Computed values

We ran LAK on r2SCAN geometries on a Zn atom (bonded to 4 O; 3.31 Å from the defect) at an O vacancy (charge 0; the missing O was bonded to 2 Ga and 1 Zn; nearest metals In at 2.1 Å, Zn at 2.1 Å, Ga at 2.2 Å, Ga at 2.9 Å and In at 3.2 Å) in amorphous-phase InGaZnO₄ (remark: such values missed their lab check; a learned potential made the glass) and found that its C_Q (e²qQ/h) of ⁶⁷Zn is 24.2 MHz.